Calculated properties

## Ba8Pd3Cu (R-3m, no. 166), neutral vacancy on the palladium sublattice, 24-atom supercell, elemental reference states
r²SCAN results
ΔE_f: 1.29 eV

## GaAlS3 (Pnma, no. 62), neutral aluminum on the gallium site, 40-atom supercell, elemental reference states
PET-OMat-S+D3(BJ) (machine-learned potential) results
ΔE_f: -0.97 eV

## Ta2Nb9 (C2/m, no. 12), neutral vacancy on the niobium sublattice (site 3 of 5), 33-atom cell, Nb-rich growth conditions
GGA-PBEsol results
ΔE_f: 3.05 eV

## MoNi14Ga (P4/mmm, no. 123), neutral vacancy on the nickel sublattice (site 2 of 5), 32-atom supercell, elemental reference states
GGA-PBEsol results
ΔE_f: 1.41 eV